First-principles data

| compound | space group | case | theory | result |
|---|---|---|---|---|
| W2MoCo3 | Pmm2 | (110) surface, 8.5 Å film | r2SCAN | E_vac − EF 4.9 eV |
| monoclinic ordered HfS₁.₅Se₀.₅ | Pm | two-dimensional crystal, 1 layer | r2SCAN+D3(BJ) | E_vac − E_VBM 6.4 eV |
| rhombohedral Si₄C₃Sn | R3m | V_Si× center (next to 4 C), 32-atom cell, from the pure elements | PBEsol | ΔEf 5.2 eV |
| rhombohedral Ti₂NAs | R3m | - | r2SCAN | a-axis lattice constant 3.175 Å; unit-cell parameter c 17.62 Å |